## Ca3Y4S8 (space group R-3m, no. 166)
r²SCAN results
density: 3.47 g/cm³
energy above competing phases: 15 meV/atom
cohesive energy: 5.49 eV/atom
states at Fermi level: 0.24 per eV per atom

## (11-20) LaMgAg surface (space group P-62m, no. 189)
r²SCAN results
surface energy: 0.9 J/m²

## La4Ti9Si4O30 (space group C2/m), neutral O vacancy
r²SCAN results
change of the net moment by a vacancy: 0.02 μB

## Sc4Te2Se (space group R-3m)
PBEsol results
remark: the magnetic order is undecided
magnetic moment: 0.1 μB per atom

## BaSrMgTeO6 (space group F-43m, no. 216)
HSE06 results
volume: 13 Å³ per atom

## (20-1) Co3Sn4 surface (space group C2/m, no. 12)
RPBE results
adsorption energy of H by RPBE: -0.29 eV
adsorption energy of CH3 by RPBE: 0.74 eV
adsorption energy of H less that of CH3 by RPBE: -1.02 eV

## Fe3Ni2 (space group P4/mmm), neutral Fe vacancy
r²SCAN results
change of the net moment by a vacancy: -2.08 μB

## NaBa3TaO6 (space group R-3c, no. 167)
G0W0 with spin-orbit coupling results
calculated band gap: 5.4 eV

## Sr2CaTeO6 (space group P21/c)
derived from HSE06, and from the study of self-trapping (r²SCAN, with the carrier's self-interaction removed), with any spin-orbit correction results
calculated band gap, with any spin-orbit shift, less the depth of the self-trapped hole's level: 3.41 eV

## Ca2PbO4 (space group Pbam, no. 55)
r²SCAN+rVV10 results
magnetic moment: 0.0 μB per atom

## AuScS2 (space group R-3m)
r²SCAN+rVV10 results
bulk modulus: 74 GPa

## Mg2Ge3O8 (space group C2/m, no. 12)
r²SCAN+U, scaled to measurement results
energy of Mn²⁺'s emission from r2SCAN+U: 1.78 eV

## Hf3TiO8 (space group P-1), (1-12) surface
r²SCAN results
surface energy: 1.2 J/m²

## ZrTa5C6 (space group C2/m, no. 12)
r²SCAN results
formation energy: -0.8 eV per atom

## Zn2Si2AsP3 (space group C2, no. 5)
r²SCAN results
density: 3.78 g/cm³
energy above competing phases: 4 meV/atom
cohesive energy: 3.53 eV/atom

## CoAlSi (space group F-43m, no. 216)
r²SCAN results
magnetic moment: 0.0 μB per atom